First-principles data

* Ba$_2$ZnIn (#225): PET-MAD-S 1.6 (machine-learned potential) heat of formation -0.37 eV atom⁻¹
* CsBr, (10$\bar{1}$0) thin film, approximately 13 Å thick, with Tl on the outermost Cs sites: N12 electron affinity (EA) 1.93 eV
* NbWS4 (Cm), V substituting for Nb (site 1 of 2), 1 in 6: DFT-LDA DOS within ~0.4 eV of E$_F$ 0.375 states/eV per atom, total spin magnetic moment of the cell 0.000 μ_B, highest spin magnetic moment among all atomic sites 0.000 μ_B
* ordered In$_{0.75}$Al$_{0.25}$As$_{0.75}$Sb$_{0.25}$ (#6), neutral In on the Sb site (In$_\text{Sb}$), 32-atom cell, chemical potentials of the pure elements: r2SCAN meta-GGA defect formation energy 1.60 eV
* La2Au4GaGe3 (P-4m2), Cu substituting for Ga, 1 in 4: r2SCAN meta-GGA substitutional energy 0.68 eV
* BaMnFeAs2 (I-4m2), neutral Fe vacancy, 25-atom cell: r²SCAN+rVV10 DOS within ~0.4 eV of E$_F$ 0.588 states/eV per atom, spin polarization around the Fermi energy -1.77 %, total spin magnetic moment of the cell 31.44 μ_B, highest spin magnetic moment among all atomic sites 3.917 μ_B
* V$_2$MnSi$_6$ (#21): GGA-PBEsol V/N 12.1 Å³ per atom
* LaAgO (#129), Pb-on-Ag substitution (Pb$_\text{Ag}$), substituted fraction x = 1/8: GGA-PBEsol (remark: doubtful) substitutional energy -0.34 eV
* Mg$_{12}$PtIn$_3$ (#123): rMS-RPBEl DOS within ~0.4 eV of E$_F$ 0.411 states/eV per atom
* RaCd$_2$P$_2$ (#164), (11$\bar{2}$0) surface plane, 4.4 Å slab: GGA-PBEsol electron affinity (EA) 2.92 eV
* RuTlF$_6$ (#166): DFT-LDA net magnetic moment μ 0.38 μB per atom
* Y$_3$Pd$_2$ (#127), (100) surface plane, 11.5 Å slab: MS-PBEl DOS within ~0.2 eV of E$_F$ 0.949 states/eV per atom
* Sr$_3$TiCr$_2$O$_9$ (#156): PBEsol+DMFT largest local d moment surviving at long times in the paramagnet 1.722 μ_B, largest equal-time local magnetic moment of any d shell 2.277 μ_B
* La$_2$AgCu$_3$As$_4$ (#115), neutral Cu vacancy (V$_\text{Cu}$) (4-fold site), periodic cell with 30 atoms: HISS DOS within ~0.4 eV of E$_F$ 0.122 states/eV per atom
* SiGeS4 (I41/a): MS2 harmonic mean of the directional hole effective masses 0.981 m₀
* MgZn2WN4 (I-42m), (100) surface, 9.4 Å film: HISS calculated minimum direct band gap 1.759 eV
* PtPdZn$_4$ (#12), (100) surface plane, 12.2 Å slab: r2SCAN meta-GGA specific surface energy 1.03 J/m2
* Cu$_2$Al$_3$ (#164), Li-on-Cu substitution (Li$_\text{Cu}$), substituted fraction x = 1/12: OFR2 (remark: doubtful: it includes the strain energy of another functional's geometry) substitutional energy 0.66 eV
* SnGe$_2$ (#74), (110) surface plane, H-passivated thin film, t = 8.0 Å: vdW-DF3-opt2 IP 4.94 eV
* Ba$_2$TiSe$_4$, (100) thin film, ca. 7 Å thick, in the ordered crystal's own setting: vdW-DF3-opt1 (remark: doubtful: the smearing may have much effect on the result) IP 4.34 eV
* Zr$_2$RhNi$_6$ (#12): SevenNet-l3i5 (machine-learned potential) G$_{VRH}$ 60.30 GPa, polycrystalline Young's modulus (Hill) 162.0 GPa, Poisson's ratio (Hill) 0.344, polycrystalline longitudinal elastic wave velocity v$_l$ 5.409 km/s, aggregate shear-wave velocity V$_S$ 2.640 km/s, Debye characteristic temperature from elastic data 369.9 K
* ilmenite CdSnO$_3$ (#148), Er-on-Cd substitution (Er$_\text{Cd}$), substituted fraction x = 1/8: DD-PBE0 (remark: doubtful) calculated maximum gap around the Fermi energy 2.643 eV, total spin magnetic moment of the cell 3 μ_B, highest spin magnetic moment among all atomic sites 2.964 μ_B [observed: undoped CdSnO3 (ilmenite, R-3): band gap 3.07 eV]
* Pb2Sn2SSe3 (P4mm): PET-OMat-S (machine-learned potential) V/N 28.4 Å³ per atom
* Be$_2$Ru (#194), (10$\bar{1}$0) surface plane, 11.2 Å slab: GGA-PBEsol work function φ 4.72 eV
* CsPdO$_6$I (#149): HSE06 hybrid DFT (remark: doubtful) heat of formation -0.59 eV atom⁻¹
* ordered Hf$_{0.5}$Ti$_{0.5}$Ir$_2$Zn (#123), neutral Hf vacancy (V$_\text{Hf}$), 32-atom cell, chemical potentials of the pure elements: vdW-DF-cx (remark: doubtful: it includes the strain energy of another functional's geometry) defect formation energy 5.73 eV
* YGaI (#164), two-dimensional structure, 1 monolayer: rVV10 cleaving energy 0.31 J/m2
* Hf2Ti2CN3 (R3m), neutral Hf-on-Ti antisite (next to 6 N), 32-atom cell: r2SCAN meta-GGA average outward breathing displacement of the defect's nearest neighbours 0.026 Å, largest displacement magnitude among host-lattice atoms 0.044 Å
* Zr6GeSb2 (P31m), neutral Sb vacancy, 27-atom cell: r²SCAN+SOC DOS within ~0.4 eV of E$_F$ 0.602 states/eV per atom
* Sc$_3$FeRu$_2$Si$_3$ (#38): GGA-PBEsol calculated E$_{gap}$ 0.00 eV
* Ta3W4Cr (P4/mmm), (110) surface, 8.9 Å film: HSE06 hybrid DFT calculated E$_{gap}$ 0.00 eV
* Si$_2$CGe (#5), (100) surface plane, 17.2 Å slab: rMS-RPBEl (remark: doubtful: it includes the strain energy of another functional's geometry) specific surface energy 1.03 J/m2